DFT results

The etch step *Au + *Br → AuBr(g) (the Au is an adatom, and takes Br from the terrace) on Au(111) with 0.9 Br per nm² on its terrace (1.16 nm² cell) was studied in r2SCAN+rVV10 (remark: another form of the site takes a further ligand with no barrier; the saddle may be that of another motion), where its zero-point correction to the activation barrier equals 0.00 eV. An N atom (in C2H7AlN; bonded to 2 H and Al; accepting an H bond from O) of the adsorbed product of the step O-AlEt2* + NH3 → O-AlEt(NH2)* + C2H6 (earlier: AlEt3 monomer binds at O-H and loses Et as C2H6) on OH-terminated α-cristobalite SiO2(101) bearing 4.9 single Si–OH groups per square nanometer (adsorbed at a surface density of 0.61 × 10¹⁴ per cm²) was studied in HSE06 ΔSCF on r2SCAN+rVV10 geometries (remark: its lab check passed, but had no case like this; the product may have lower forms), where its N 1s binding energy (referenced to the vacuum level of the adsorbate-free surface, calibrated to one measured line) equals 403.90 eV. Within DFT (r2SCAN), the boundary in a bicrystal of WC-type MoP twinned on (21-31) (remark: not checked against measurements) is found to have an interfacial energy of the grain boundary of 1.571 J/m^2 and a ΔV/A of 0.29 angstrom. Within RPBE on rescaled r2SCAN geometries, a free-standing (110) slab, 0.68 nm thick, of molybdenum disilicide (MoSi2) (I4/mmm) (3 atomic planes, ordered array of 5.6 Cl adatoms per nm² on the upper surface, at 300 K, current flow in the [1-10] direction) (remark: not checked against measurements) is found to have a conductance per unit width in the ballistic limit of 5.32 G₀/nm, a ballistic electrical conductance divided by cross-section area of 0.601 ×10¹⁵ S/m², a per-area ballistic conductance ratio (G/A)/(G/A)_bulk of 5.19, a conductivity ratio σ/σ_bulk assuming equal, constant relaxation times of 2.83 and a fraction of the adsorbate-free film's ballistic conductance along the same lattice direction of 0.954. CH3C(C)C(CH3)CO* on Ru(10-15) was studied in rev-vdW-DF2 (remark: this method missed its lab check), where its E_form (ref. CH4(g), H2O(g), H2(g)) equals 4.05 eV. Within ωB97M-V//ωB97X-D3(BJ), the gas-phase reaction Hf(N(CH3)2)3Cp + SiH3NHSiH3 → Hf(N(SiH3)2)(N(CH3)2)3 + CpH (second reactant: a molecular model of an imide bridge; surface modeled: silicon nitride) (remark: not checked against measurements) is found to have a H(products) − H(reactants) at 298 K of 51.9 kJ mol⁻¹, a ΔG of reaction at 100 °C and 1 bar of 50.9 kJ mol⁻¹, a ΔG of reaction at 200 °C and 1 bar of 50.9 kJ mol⁻¹, a ΔG of reaction at 300 °C and 1 bar of 51.0 kJ mol⁻¹ and a ΔG of reaction at 400 °C and 1 bar of 51.1 kJ mol⁻¹. Within rev-vdW-DF2//r2SCAN+rVV10, the removal of one surface atom as AlF3(g) on fluorinated α-Al2O3 (0001) surface with 15.3 bridging F/nm², after uptake of 0.7 HF/nm² (surface area of 1.37 nm² per cell) (remark: not checked against measurements; an upper bound) is found to have a removal energy at the easiest site found, with any ligands taken from the surface of 3.09 eV. Within r2SCAN+rVV10, initially bare Al(100), after adsorbing 3.1 F per nm² (1.27 nm² cell) (remark: a rebuilt layer, which a real surface needn't reach; from a provisional projection) is found to have a mean ICOHP of the intact Al–Al back bonds before modification, for surface Al bonded to 1 F of the added atoms of -1.99 eV and a mean ICOHP of the intact Al–Al back bonds after modification, for surface Al bonded to 1 added F of -2.10 eV. the polar Pca2₁ phase of Hf0.5Zr0.5O2 with 6.25 cat.% Sc and compensating vacancies on 1.56% of O sites ((001) film, in-plane biaxial strain +3%, a single quasi-random Hf15Zr15Sc2O63 configuration) was studied in r2SCAN+rVV10 (remark: not checked against measurements), where its calculated band gap E_g (counting any defect levels) equals 3.9 eV. the aqueous 1:1 reaction of [Fe(H2O)6]³⁺ with the C4H4O4²⁻ anion yielding [Fe(C4H5O4)(OH)(H2O)4]⁺ plus H2O (ligand, in any protonation state: succinate) was studied in r2SCAN-D4/SMD//B3LYP-D4 with 12 explicit outer waters (remark: the same calculation in ωB97M-V/SMD missed its lab check; the method's mean absolute error on like measurements is 1.9 log units), where its log10 of the complex formation constant at 25 °C equals 6.0. Within HSE06 (partly with r2SCAN force constants) + T-matrix and Boltzmann transport, carbon-site zirconium (ZrC) in zinc-blende silicon carbide (q = +2, Zr relaxed off-site to a vacancy–interstitial-like geometry, no electron–phonon scattering, defect density 1e20 cm⁻³) (remark: the same calculation in r2SCAN missed its lab check on dopants that give free carriers; the defect's scattering is probably a little low; may not be converged in the phonon mesh; from a small supercell, whose images affect the defect strongly) is found to have a κ_lat at room temperature with the defect modeled as a pure force-constant perturbation of 201 W m-1 K-1. Substitutional Sn solute on the Ta site at a coherent (112) twin boundary in tantalum (Ta) (Im-3m) (laterally displaced from the ideal structure) was studied in DFT (r2SCAN), where its Bader charge on Sn at the site closest to the fault plane equals -0.81 e, its distance between tin and its closest atom, for Sn on the site nearest the fault plane equals 2.902 angstrom, its Bader charge of Sn far from the fault equals -0.83 e, its shortest interatomic distance to Sn at a site far from the fault equals 2.945 angstrom and its relaxation volume far from the fault equals 2.8 Å^3.